{"compound": "reaction Cu(dmap)2* → Cu(dmap)* + dmap* on Al-terminated θ-CuAl2(001) precovered with 21.9 Cu per nm²", "system": "1.83 nm² cell, dmap: 1-dimethylamino-2-propoxide", "method": "optB88-vdW//rev-vdW-DF2", "remark": "the same calculation in rev-vdW-DF2 missed its lab check on clean surfaces' barriers; the surface itself rearranges; a bond is so stretched that an adsorbate may be little more than its pieces; the layer has a lower arrangement that the search missed; the saddle has no imaginary mode on a rigid slab; the layer rearranges into a lower form than its reference; the layer is metastable", "activation barrier from the adsorbed reactant [eV]": 0.33}
{"compound": "amorphous In-Ga-Zn oxide (In:Ga:Zn = 3:2:1)", "system": "O atom (bonded to 1 In, 1 Ga and 1 Zn; 3.78 Å from the defect) at an O vacancy (charge 0; the missing O was bonded to 1 In, 1 Ga and 1 Zn; nearest metals Zn at 1.6 Å, Ga at 1.6 Å, In at 2.2 Å, Ga at 3.2 Å and Ga at 3.7 Å)", "method": "DFT-r2SCAN", "remark": "such values missed their lab check; a learned potential made the glass", "quadrupole coupling C_Q of ¹⁷O [MHz]": 4.83, "field-gradient asymmetry η": 0.67}
{"compound": "reaction Ru(CH2CHCHCH2)(PhEt)* → Ru(CH2CHCHCH2)* + PhEt* on Ru(0001) precovered with 7.5 NH per nm²", "system": "1.59 nm² cell, PhEt: ethylbenzene", "method": "harmonic transition-state theory on optB88-vdW//rev-vdW-DF2", "remark": "the same calculation in rev-vdW-DF2 missed its lab check on clean surfaces' barriers; the layer has a lower arrangement that the search missed; the saddle has no imaginary mode on a rigid slab; may be too fast, as any rise to the separated fragments isn't counted", "log10 of the reaction probability per collision from the gas (300 °C, if the layer doesn't block it)": 0.0}
{"compound": "a shorted capacitor of polar (Pca21) Hf0.5Zr0.5O2 (001) between Mo(110) electrodes", "system": "8 cation planes thick, ordered alloy, bcc Mo strained to fit the film, abrupt single-domain model, polarization counted from cubic fluorite, polarized from bottom to top, with one added O atom between cation planes 1 and 2 from the bottom, one per 79 Å², neutral cell", "method": "PBEsol with a finer k-mesh on r2SCAN+rVV10 geometries", "remark": "not checked against measurements; the defect may be spread over several sites", "formation energy of the added O (relative to O2 at 0 K, uncorrected) [eV]": -2.09}